Calculated properties

AgGaS$_{4}$Zn$_{2}$ (I$\bar{4}$2m, No. 121) / DFT (r2SCAN) / density: 4.42 g cm⁻³ / energy above the lowest-energy combination of other phases: 10 meV per atom / cohesion energy: 3.34 eV per atom